{"formula": "As2Se3", "sg": "C2/m", "case": "Ca on As's site, on the 4i site with 6 Se neighbours at a mean 2.68 Å", "xc": "HSE", "nearest-neighbor Ca-Se distance (charge state -1) [angstrom]": 2.85, "Δr(Ca) from the lattice site, q = -1 [angstrom]": 0.20}
{"formula": "cubic magnesium zinc selenide MgZn7Se8", "sg": "F-43m", "case": "point defect Ca_Mg, an ordered alloy", "xc": "r²SCAN", "nearest-neighbor Ca-Se distance (charge state 0) [angstrom]": 2.75, "Δr(Ca) from the lattice site, q = 0 [angstrom]": 0.03}